Calculated properties

[r²SCAN+U+rVV10] La2NiHfO6 [P21/c]: smallest vertical gap to the next band up among states near the conduction band edge = 0.00 eV, electron effective mass in the lightest direction = 10.38 m0, maximum directional electron effective mass = 39.06 m0, magnitude of the exchange splitting of the conduction band edge = 0.00 eV, splitting between the lowest and next conduction bands at the conduction band minimum = 0.06 eV, minimum VB1–VB2 splitting over states near the VBM = 0.00 eV
[r²SCAN+rVV10] La3CuSnSe7 [P6_3, #173]: smallest vertical gap to the next band up among states near the conduction band edge = 0.37 eV, electron effective mass in the lightest direction = 0.49 m0, maximum directional electron effective mass = 1.13 m0, magnitude of the exchange splitting of the conduction band edge = 0.00 eV, splitting between the lowest and next conduction bands at the conduction band minimum = 0.73 eV, minimum VB1–VB2 splitting over states near the VBM = 0.00 eV